First-principles data

formula, space group, case, functional, remark, result
Sm3AlC, Pm-3m, holes, r2SCAN with spin–orbit coupling, "The undoped crystal's own electrons and holes change the coefficient by 10 μV/K or more up to 10²⁰ per cm³ at 300 K, up to 10²¹ at 600 K and up to 10²¹ at 900 K, and the second set's often at heavier doping and lower temperature too. Those values hang on the overlap, and on giving electrons and holes the same relaxation time. r2SCAN can close a real gap", absolute Seebeck coefficient S(T = 900 K) at doping level N = 1e+18 cm⁻³ 17 μV K⁻¹; absolute Seebeck coefficient S(T = 900 K) at doping level N = 1e+19 cm⁻³ 17 μV K⁻¹; absolute Seebeck coefficient S(T = 900 K) at doping level N = 1e+20 cm⁻³ 24 μV K⁻¹; absolute Seebeck coefficient S(T = 900 K) at doping level N = 1e+21 cm⁻³ 76 μV K⁻¹
half-Heusler RuSbTa, -, conduction electrons, HSE06 with spin–orbit coupling, -, absolute Seebeck coefficient S(T = 900 K) at doping level N = 1e+18 cm⁻³ -608 μV K⁻¹; absolute Seebeck coefficient S(T = 900 K) at doping level N = 1e+19 cm⁻³ -414 μV K⁻¹; absolute Seebeck coefficient S(T = 900 K) at doping level N = 1e+20 cm⁻³ -228 μV K⁻¹; absolute Seebeck coefficient S(T = 900 K) at doping level N = 1e+21 cm⁻³ -112 μV K⁻¹
orthorhombic Ga2Se3, "Imm2, #44", mobile holes (h⁺), HSE06 with spin–orbit coupling, -, absolute Seebeck coefficient S(T = 900 K) at doping level N = 1e+18 cm⁻³ 677 μV K⁻¹; absolute Seebeck coefficient S(T = 900 K) at doping level N = 1e+19 cm⁻³ 479 μV K⁻¹; absolute Seebeck coefficient S(T = 900 K) at doping level N = 1e+20 cm⁻³ 282 μV K⁻¹; absolute Seebeck coefficient S(T = 900 K) at doping level N = 1e+21 cm⁻³ 100 μV K⁻¹
BiGa2OF7, Imm2, electrons, HSE06 with spin–orbit coupling, -, absolute Seebeck coefficient S(T = 900 K) at doping level N = 1e+18 cm⁻³ -786 μV K⁻¹; absolute Seebeck coefficient S(T = 900 K) at doping level N = 1e+19 cm⁻³ -588 μV K⁻¹; absolute Seebeck coefficient S(T = 900 K) at doping level N = 1e+20 cm⁻³ -390 μV K⁻¹; absolute Seebeck coefficient S(T = 900 K) at doping level N = 1e+21 cm⁻³ -192 μV K⁻¹
tetragonal AgAlCd2O4, "I-42m, #121", conduction electrons, HSE06 with spin–orbit coupling, -, absolute Seebeck coefficient S(T = 900 K) at doping level N = 1e+18 cm⁻³ -475 μV K⁻¹; absolute Seebeck coefficient S(T = 900 K) at doping level N = 1e+19 cm⁻³ -281 μV K⁻¹; absolute Seebeck coefficient S(T = 900 K) at doping level N = 1e+20 cm⁻³ -114 μV K⁻¹
NiAs-type BaO, -, mobile holes (h⁺), HSE06 with spin–orbit coupling, -, absolute Seebeck coefficient S(T = 900 K) at doping level N = 1e+18 cm⁻³ 852 μV K⁻¹; absolute Seebeck coefficient S(T = 900 K) at doping level N = 1e+19 cm⁻³ 654 μV K⁻¹; absolute Seebeck coefficient S(T = 900 K) at doping level N = 1e+20 cm⁻³ 456 μV K⁻¹; absolute Seebeck coefficient S(T = 900 K) at doping level N = 1e+21 cm⁻³ 262 μV K⁻¹
chalcopyrite As2CdSi, "I-42d, #122", conduction electrons, HSE06 with spin–orbit coupling, -, absolute Seebeck coefficient S(T = 900 K) at doping level N = 1e+18 cm⁻³ -391 μV K⁻¹; absolute Seebeck coefficient S(T = 900 K) at doping level N = 1e+19 cm⁻³ -230 μV K⁻¹; absolute Seebeck coefficient S(T = 900 K) at doping level N = 1e+20 cm⁻³ -181 μV K⁻¹
InO4V-I, -, mobile holes (h⁺), HSE06 with spin–orbit coupling, -, absolute Seebeck coefficient S(T = 900 K) at doping level N = 1e+18 cm⁻³ 812 μV K⁻¹; absolute Seebeck coefficient S(T = 900 K) at doping level N = 1e+19 cm⁻³ 614 μV K⁻¹; absolute Seebeck coefficient S(T = 900 K) at doping level N = 1e+20 cm⁻³ 416 μV K⁻¹; absolute Seebeck coefficient S(T = 900 K) at doping level N = 1e+21 cm⁻³ 225 μV K⁻¹
LaY7O12, I212121, holes, r2SCAN with spin–orbit coupling, -, absolute Seebeck coefficient S(T = 900 K) at doping level N = 1e+18 cm⁻³ 771 μV K⁻¹; absolute Seebeck coefficient S(T = 900 K) at doping level N = 1e+19 cm⁻³ 573 μV K⁻¹; absolute Seebeck coefficient S(T = 900 K) at doping level N = 1e+20 cm⁻³ 375 μV K⁻¹; absolute Seebeck coefficient S(T = 900 K) at doping level N = 1e+21 cm⁻³ 180 μV K⁻¹
trigonal Ca3Cu2P4Zn2, "P-3m1, #164", conduction electrons, r2SCAN with spin–orbit coupling, "The undoped crystal's own electrons and holes change the coefficient by 10 μV/K or more up to 10¹⁹ per cm³ at 300 K, up to 10²⁰ at 600 K and up to 10²⁰ at 900 K, and the second set's often at heavier doping and lower temperature too. Those values, of which some even have their sign reversed, hang on the gap, and on giving electrons and holes the same relaxation time. r2SCAN usually makes a gap too narrow. HSE06 gives these bands a gap of 0.64 eV", absolute Seebeck coefficient S(T = 900 K) at doping level N = 1e+18 cm⁻³ 63 μV K⁻¹; absolute Seebeck coefficient S(T = 900 K) at doping level N = 1e+19 cm⁻³ 43 μV K⁻¹; absolute Seebeck coefficient S(T = 900 K) at doping level N = 1e+20 cm⁻³ -145 μV K⁻¹; absolute Seebeck coefficient S(T = 900 K) at doping level N = 1e+21 cm⁻³ -156 μV K⁻¹
HP-Bi2O3, -, conduction electrons, r2SCAN with spin–orbit coupling, -, absolute Seebeck coefficient S(T = 900 K) at doping level N = 1e+18 cm⁻³ -526 μV K⁻¹; absolute Seebeck coefficient S(T = 900 K) at doping level N = 1e+19 cm⁻³ -331 μV K⁻¹; absolute Seebeck coefficient S(T = 900 K) at doping level N = 1e+20 cm⁻³ -163 μV K⁻¹; absolute Seebeck coefficient S(T = 900 K) at doping level N = 1e+21 cm⁻³ -87 μV K⁻¹
tetragonal GeS4Zn2, "I-42m, #121", conduction electrons, HSE06 with spin–orbit coupling, -, absolute Seebeck coefficient S(T = 900 K) at doping level N = 1e+18 cm⁻³ -645 μV K⁻¹; absolute Seebeck coefficient S(T = 900 K) at doping level N = 1e+19 cm⁻³ -450 μV K⁻¹; absolute Seebeck coefficient S(T = 900 K) at doping level N = 1e+20 cm⁻³ -274 μV K⁻¹; absolute Seebeck coefficient S(T = 900 K) at doping level N = 1e+21 cm⁻³ -136 μV K⁻¹
monoclinic Ba2O5Y2, "C2/m, #12", conduction electrons, r2SCAN with spin–orbit coupling, -, absolute Seebeck coefficient S(T = 900 K) at doping level N = 1e+18 cm⁻³ -658 μV K⁻¹; absolute Seebeck coefficient S(T = 900 K) at doping level N = 1e+19 cm⁻³ -461 μV K⁻¹; absolute Seebeck coefficient S(T = 900 K) at doping level N = 1e+20 cm⁻³ -267 μV K⁻¹; absolute Seebeck coefficient S(T = 900 K) at doping level N = 1e+21 cm⁻³ -103 μV K⁻¹
Bi3W2SbO12, P1, electrons, r2SCAN with spin–orbit coupling, -, absolute Seebeck coefficient S(T = 900 K) at doping level N = 1e+18 cm⁻³ -663 μV K⁻¹; absolute Seebeck coefficient S(T = 900 K) at doping level N = 1e+19 cm⁻³ -465 μV K⁻¹; absolute Seebeck coefficient S(T = 900 K) at doping level N = 1e+20 cm⁻³ -269 μV K⁻¹; absolute Seebeck coefficient S(T = 900 K) at doping level N = 1e+21 cm⁻³ -93 μV K⁻¹
orthorhombic PdSr, "Cmcm, #63", conduction electrons, r2SCAN with spin–orbit coupling, "The undoped crystal's own electrons and holes change the coefficient by 10 μV/K or more up to 10²⁰ per cm³ at 300 K, up to 10²¹ at 600 K and up to 10²¹ at 900 K, and the second set's often at heavier doping and lower temperature too. Those values hang on the overlap, and on giving electrons and holes the same relaxation time", absolute Seebeck coefficient S(T = 900 K) at doping level N = 1e+18 cm⁻³ -19 μV K⁻¹; absolute Seebeck coefficient S(T = 900 K) at doping level N = 1e+19 cm⁻³ -19 μV K⁻¹; absolute Seebeck coefficient S(T = 900 K) at doping level N = 1e+20 cm⁻³ -24 μV K⁻¹; absolute Seebeck coefficient S(T = 900 K) at doping level N = 1e+21 cm⁻³ -51 μV K⁻¹
cubic Mg4N12P6Te, "I-43m, #217", conduction electrons, r2SCAN with spin–orbit coupling, -, absolute Seebeck coefficient S(T = 900 K) at doping level N = 1e+18 cm⁻³ -649 μV K⁻¹; absolute Seebeck coefficient S(T = 900 K) at doping level N = 1e+19 cm⁻³ -452 μV K⁻¹; absolute Seebeck coefficient S(T = 900 K) at doping level N = 1e+20 cm⁻³ -268 μV K⁻¹; absolute Seebeck coefficient S(T = 900 K) at doping level N = 1e+21 cm⁻³ -129 μV K⁻¹